CAM-B3LYP gives Al₃AsInP₃ (Amm2, No. 38) a calculated minimum direct band gap of 4.546 eV.
HSE predicts that Ag2Au2SnPbO4 (C2) has a calculated minimum direct band gap of 1.813 eV.
Experiment gives unstrained MgO (magnesia, Fm-3m) a band gap of 7.8 eV. DSH predicts that rock-salt MgO (+4.5% [001]/[110] shear strain) has a calculated minimum direct band gap of 8.279 eV.
HSE gives Ga2AlAs3 (I-4m2) (at 0.5 GPa) a calculated minimum direct band gap of 1.817 eV.